CaF2-type NiSi₂, (110) surface plane, 5.8 Å thick | PBE | mean nearest-neighbor separation 2.337 Å | geometric slab thickness excluding atomic radii 3.971 Å | minimum nearest-neighbour distance 2.315 Å